Computed values

formula & case & method & remark & shortest pseudocubic lattice parameter [angstrom] & median of the three pseudocubic lattice parameters [angstrom] & longest pseudocubic lattice constant [angstrom] \\
\hline
non-ferroelectric orthorhombic HfO2 with Pbcn symmetry & -1% biaxial strain relative to the polar phase's (001) plane, lowest-energy orientation for this phase & r²SCAN+rVV10 & not checked against measurements & 4.968 & 5.179 & 5.670 \\